Computed values

| Formula | Symmetry | System | measured | Method | Result |
|---|---|---|---|---|---|
| Mg<sub>4</sub>KSb<sub>3</sub> | R-3m | - | - | MACE-MPA-0+D3(BJ) (machine-learned potential) | shear modulus (Hill average) 16.27 GPa; Young's modulus (Hill average) 41.45 GPa; elastic constant C11 59.03 GPa; elastic constant C12 30.84 GPa; elastic constant C13 17.19 GPa; elastic constant C33 38.42 GPa |
| ordered BaRhSi<sub>1.5</sub>Ge<sub>1.5</sub> | C2 | -2.25% uniaxial strain along [001] | - | HSE06 | computed band gap 0.00 eV |
| V<sub>3</sub>Nb<sub>3</sub>C<sub>2</sub>N<sub>4</sub> | P3m1 | - | - | N12 | volume 9.6 Å³/atom |
| ScTiPtGa | P4mm | - | - | HSE06 | elastic Debye temperature 333.4 K |
| Mg2HgZnS4 | P3m1 | - | - | PBEsol | mean electron effective mass 0.17 m_e |
| GaMnIr<sub>2</sub> | P4/mmm | on the lattice of Ir2ZnGa | - | r²SCAN+SOC | density of states within about 0.2 eV of the Fermi level 0.548 states/eV per atom; largest spin moment on one atom 3.806 μB; largest orbital moment on one atom, in size 0.044 μB |
| AsPO<sub>2</sub>F<sub>6</sub> | P-1 | - | - | HSE06+D3(BJ) | computed smallest direct gap 7.371 eV; shear modulus (Hill average) 5.65 GPa; Young's modulus (Hill average) 14.44 GPa; Poisson's ratio (Hill average) 0.277 |
| SrAg4P2 | R-3m | - | - | PET-MAD-S 1.6 (machine-learned potential) | lowest optical phonon at the zone centre (negative if imaginary) 43.70 cm⁻¹ |
| CoFe<sub>2</sub> | P-3m1 | -1.5% biaxial strain in the (0001) plane | - | r2SCAN | lattice constant a 3.949 Å; lattice constant c 4.968 Å; density 8.447 g/cm³; mean distance to the nearest neighbour 2.425 Å; shortest distance from Fe to its first shell of neighbours 2.425 Å; longest distance from Fe to its first shell of neighbours 2.487 Å |
| Mo2IrRh | P4/mmm | - | - | PBEsol | formation energy -0.26 eV/atom |
| SbAsN<sub>2</sub>O<sub>2</sub> | P1 | - | - | mBEEF | computed band gap 2.17 eV |
| SbInF6 | R-3 | on the lattice of SbRhF6 | - | PBEsol | lowest optical phonon at the zone centre (negative if imaginary) 76.68 cm⁻¹ |
| RuW<sub>2</sub>TiN<sub>2</sub> | Imm2 | - | - | PBEsol | bulk modulus 301 GPa |
| Mg<sub>4</sub>SO<sub>3</sub> | Amm2 | - | - | PBEsol | mean electronic relative permittivity 3.496; long-wavelength refractive index (mean over directions) 1.870 |
| B1 gallium phosphide | - | - | GaP (cubic, F-43m): formation enthalpy = -102.5 kJ/mol (298 K) | LDA | formation energy -0.06 eV/atom |
| GaTi<sub>4</sub>Ge | P-6m2 | - | - | PBEsol | formation energy -0.55 eV/atom |